Simulation summary

We ran DFT-LDA on SnGe3C2 [P3m1] (at 5 GPa) (remark: without LO-TO splitting) and found that its maximum zone-center phonon frequency (no LO-TO splitting) is 679 cm-1.

We ran DFT-LDA on CeFeGe3 [I4mm] (+1% uniaxial strain along [001]) and found that its strain energy E$_s$ is 0.522 meV atom⁻¹ and its uniaxial stress (tension positive) is 1.449 GPa.

When Ga3P2Sb [Cm] is calculated with r2SCAN meta-GGA, the lattice parameter a is 17.50 Å, the b lattice parameter is 4.014 Å, the c lattice constant is 8.045 Å, the calculated density is 4.745 g/cm^3, the average nearest-neighbour interatomic distance is 2.404 Å and the lattice parameter β (conventional cell) is 103.4 degrees.

When Mo3Pb [Pm-3n] (on the lattice of Mo3Sn) is calculated with r2SCAN meta-GGA, the min. optical phonon freq. at Γ (imag. as negative) is 79.23 cm-1.